DFT results

According to r²SCAN ΔSCF on r²SCAN+rVV10 geometries, a surface Si atom (bonded to 4 O, and to C of the adsorbate; 1.4 Å below the adsorbate-free surface's top heavy atom) beside intact adsorbed 1,3-dimethylimidazol-2-ylidene on amorphous SiO2 with 4.1 OH groups/nm² (adsorbed at a surface density of 0.69 × 10¹⁴ per cm²) (remark: its lab check passed, but had no case like this; one small patch, and a learned potential made the glass; the surface is metastable, as it has a lower form; at best metastable, as a reacted form is lower) has a Si 2p3/2 core-level binding energy (CLBE, from the surface's pre-adsorption vacuum level, aligned to one measured peak) of 108.44 eV, a ΔBE(Si 2p3/2) vs. the substrate peak of -0.42 eV, an initial-state contribution to the Si 2p3/2 core-level shift relative to the substrate peak of -0.14 eV and a final-state (screening) contribution to the Si 2p3/2 binding energy shift from the substrate line of -0.28 eV.
At the PBE0-D3(BJ) level, the gas-phase reaction ZrF4(C2H4) → ZrF4 + C2H4 (remark: not checked against measurements) shows a BDE at 298 K of 28.1 kJ mol⁻¹ and an entropy of reaction at 298 K and 1 bar of 117 J/(mol K).
According to HSE06 ΔSCF on r²SCAN+rVV10 geometries, a surface Zn atom (bonded to 4 O; 3.5 Å below the adsorbate-free surface's top heavy atom; one of 2 alike) beside reacted AlEt3 (split into C4H10Al (on O) and C2H5 (on Ga)) on amorphous InGaZnO4 with 6.9 OH groups/nm² (adsorbed at a surface density of 0.86 × 10¹⁴ per cm²) (remark: its lab check passed, but had no case like this; one small patch, and a learned potential made the glass; the surface is metastable, as it has a lower form; its calibration, in a metal, may not carry over; other products may be lower) has a Zn 2p3/2 core-level binding energy (CLBE, from the surface's pre-adsorption vacuum level, aligned to one measured peak) of 1026.21 eV.
At the LAK on r²SCAN geometries level, an O atom (bonded to 4 In; 2.96 Å from the defect) at an O vacancy holding one H (charge -1; as H on metal; the missing O was bonded to 3 In; nearest metals In at 1.5 Å, In at 2.1 Å, In at 2.4 Å, Zn at 2.4 Å and In at 3.6 Å) in amorphous In-Zn oxide (In:Zn = 2:1) (remark: such values missed their lab check; a learned potential made the glass; it may ionize in a larger cell; metals trap two of the electrons, and in HSE06 such forms are almost never as stable as charge +1; includes a lasting rearrangement of the glass) shows a ¹⁷O quadrupole coupling constant (C_Q) of 1.06 MHz.
At the PBE0-D3(BJ)/SMD//B3LYP-D4 level, the aqueous cleavage of the Si-O bond of Si(OCH3)2(CH2OC(O)(CH2CH2CH3))-OCH3 by acid hydrolysis with H3O⁺ (3 further explicit waters, etchant at 1 mol/L, associative path) (remark: this method missed its lab check; probably too high, as the hydronium must stay beside the bond) shows a complexation free energy at 25 °C (reactant complex minus separated reactants) of 16.1 kJ mol⁻¹, a Gibbs energy of activation for TS1 measured from the separated reactants (Si-O formation and H transfer, 25 °C) of 64.7 kJ mol⁻¹, a Gibbs free energy of the first intermediate (adduct) relative to the separated reactants at 25 °C of 62.7 kJ mol⁻¹, a Gibbs energy ΔG of the 2nd intermediate (addition complex) relative to the infinitely separated reactants at 25 °C of 62.1 kJ mol⁻¹, a relative Gibbs energy of TS2 (Si-O cleavage and H transfer, 25 °C, separated reactants = 0) of 69.8 kJ mol⁻¹ and a Gibbs energy ΔG of the post-reactive complex relative to the reactants at infinite separation (25 °C) of 23.8 kJ mol⁻¹.
According to PBE0-D3(BJ)/SMD//B3LYP-D4 with no outer waters, the aqueous conversion of [InF(OH)(H2O)4]⁺ (octahedral, singlet) to [InF(OH)(H2O)5]⁺ (pentagonal bipyramidal, singlet) (water in the balanced reaction taken as liquid) (remark: not checked against measurements) has a ΔG⦵ at 25 °C of 18.3 kJ mol⁻¹.
At the rev-vdW-DF2 level, the reaction CHCCH* → CHC* + CH* on Si-terminated CoSi2(111) (remark: this method missed its lab check) shows an activation energy (Ea) relative to the adsorbed reactant state of 1.33 eV.
At the rev-vdW-DF2 level, SiH3 adsorbed on the Rh(111) surface precovered with 9.9 × 10^14 Si atoms/cm² (1.01 nm² surface supercell) shows a shortest bond from adsorbate Si to surface Si of 2.35 angstrom and a Si-H bond length of the adsorbed species of 1.49 angstrom.